Computed values

Task: estimate the r2SCAN result for Sr4AlRuO8 in Cmmm.
Answer: bulk elastic modulus 134 GPa

Q: What does r2SCAN+rVV10 give for C15H18BrNO3 in P21?
A: The hole effective mass along b is 5.5 m_0 and the hole effective mass along a is 5.7 m_0.

Q: What does r2SCAN shifted to the HSE06 gap give for Rb2(O2)F6 in P1?
A: The direct absorption onset at α = 1 μm⁻¹ is 2.85 eV, the theoretical absorption onset energy minus bandgap is 0.00 eV, the direct absorption onset at α = 10 μm⁻¹ is 2.89 eV, the α_dir(589 nm) is 0.00 per μm and the ideal solar cell efficiency for a 0.5 μm thick absorber with direct absorption only is 6.4 %.

Task: estimate the r2SCAN result for Ti2CrIr in P4/mmm.
Answer: net magnetization 0.21 μB per atom

Task: estimate the r2SCAN result for Y3Co4Al12 in P63/mmc.
Answer: Y 4d contribution to N(EF) in states per eV per Y atom 0.56, Co 3d contribution to N(EF) in states per eV per Co atom 0.47 and Al 3p contribution to N(EF) in states per eV per Al atom 0.11

Task: estimate the r2SCAN result for Nb12Au3Al in Pmmm.
Answer: interband ε2 at 0.5 eV 127, interband ε2 at 0.75 eV 86, interband ε2 at 1 eV 62, interband ε2 at 1.25 eV 48, interband ε2 at 1.5 eV 42 and interband ε2 at 2 eV 29

Task: estimate the r2SCAN result for Pt3IrO8 in P63mc.
Answer: DOS effective mass md* of the conduction band 10 m_0, effective density of states for electrons at T = 300 K 8.5e+20 per cm³, CB1–CB2 separation within the CBM spin channel 1.01 eV, effective mass (holes) 3.6 m_0, valence band DOS mass 7.5 m_0 and hole effective density of states (Nv) at 300 K 5.2e+20 per cm³

Q: What does r2SCAN+rVV10 give for CsYP2Se5S2 in C2?
A: The electron effective mass is 0.47 m_0.

Task: estimate the r2SCAN result for Sr3Ni3Cu in Cmcm.
Answer: spectral reflectance R(λ) at 450 nm 48 %, spectral reflectance R(λ) at 550 nm 50 %, spectral reflectance R(λ) at 633 nm 51 % and spectral reflectance R(λ) at 650 nm 51 %

Task: estimate the r2SCAN+rVV10 result for Cs3Tl2Br5Cl2 in I4/mmm.
Answer: atomic volume 38.7 A^3/atom

Q: What does r2SCAN give for Co2Pd9Cu in P4/mmm?
A: The unscreened plasma frequency is 5.74 eV, the RMS Fermi velocity is 4.35 ×10⁵ m/s, the resistivity–mean free path product (ρλ) is 8.31 ×10⁻¹⁶ Ω m², the smallest intraband plasma frequency is 5.21 eV, the largest principal value of ωp is 5.99 eV and the electrical resistivity times electron mean free path (ρ·λ) for transport along the best axis is 7.41 ×10⁻¹⁶ Ω m².

Task: estimate the r2SCAN+rVV10 result for C15H21N2P in P-1.
Answer: mean C Bader volume 11.6 Å^3, mean H Bader volume 6.4 Å^3, mean P Bader volume 5.2 Å^3 and mean N Bader volume 16.1 Å^3